DFT results

## rutile GeO2 (P42/mnm) with F on 1.04% of the O sites (7.5×10²⁰ cm⁻³), periodic array of neutral dopants, at the undoped r2SCAN lattice, no spin-orbit coupling
TASK on r2SCAN geometries results
remark: not checked against measurements
Fermi level above the conduction band edge (undoped host with as many electrons in jellium): 0.836 eV

## cubic ZnS (F-43m) containing 4.0×10²⁰ cm⁻³ substitutional Cl on S sites (1.56% site fraction), periodic neutral impurities, r2SCAN lattice of the undoped host, spin-orbit coupling neglected
TASK on r2SCAN geometries results
remark: not checked against measurements
Fermi level above the conduction band edge (undoped host with as many electrons in rigid bands): 0.638 eV
density of states at the Fermi level (undoped host with as many electrons in rigid bands): 1.2e+21 per eV per cm³

## MgZnO2 (Pmc21) with Si on 6.25% of the Mg sites (1.3×10²¹ cm⁻³), ordered alloy, periodic array of neutral dopants, at the undoped r2SCAN lattice, no spin-orbit coupling
HSE06 on r2SCAN geometries results
remark: not checked against measurements
Fermi level above the conduction band edge: 1.625 eV

## InGaZnO$_4$ in the R3m structure with 11.1% Sb occupancy of the Zn positions (dopant density 1.4×10²¹ cm⁻³), host crystal with unmixed Ga and Zn layers at its undoped r2SCAN lattice constants, regularly spaced neutral dopants on sites with mirror symmetry only, without spin-orbit effects
DFT-r2SCAN results
remark: not checked against measurements; another form is close in energy, and other methods may prefer it
Fermi level above the conduction band edge (undoped host with as many electrons in jellium): 1.344 eV